Computed values

## CaNdYBeO5 (Pna21, orthorhombic)
r2SCAN results
G: 87 GPa
Young's modulus: 220 GPa

## Li3BiO4 (lithium bismuth oxide) (P2/c, monoclinic)
r2SCAN results
G: 49 GPa
Young's modulus: 123 GPa

## Pm6HgSe4 (promethium mercury selenide) (Cmcm, orthorhombic)
r2SCAN+rVV10 results
remark: 4f levels left out
computed VBM–CBM gap: 0.0 eV

## CaF2 (Pnma)
rev-vdW-DF2 results
remark: with a line 75% as strong at 345 cm⁻¹
strongest Raman mode frequency: 240 cm^-1

## gallium monoarsenide (GaAs)
HSE06 results
BTE-calculated a-axis lattice thermal conductivity κL at T = 300 K at the HSE06 level: 45.05 W/mK
bb component of the lattice thermal conductivity tensor at 300 K (BTE with HSE06 force constants): 45.05 W/mK
phonon thermal conductivity along c at 300 K from Boltzmann transport calculations with the HSE06 hybrid functional: 45.05 W/mK
phonon MFP at 50% of cumulative κL at 300 K from the HSE06 Boltzmann transport equation: 213.4 nm
direction-averaged LTC in the isotopically pure limit at 300 K (phonon BTE at the HSE06 level): 46.09 W/mK
relative contribution of four-phonon processes to the scattering of heat-carrying modes at 300 K, from the Boltzmann transport equation with HSE06: 10.1 %
measured: thermal conductivity 0.44 W/(cm K), thermal conductivity 0.44 W/(cm K), or 44 W/(m K) (zincblende, 300 K)

## Cd3SiO5 (P4/nmm), (100) surface
r2SCAN results
surface energy σ: 1.1 J m⁻²

## Sc2AlN (scandium aluminum nitride) (C2/c, monoclinic), (31-1) facet
r2SCAN results
vacuum work function: 3.2 eV

## Ag2ZnGeS4 (Pmn21)
r2SCAN results
magnetization M: 0.0 Bohr magnetons per atom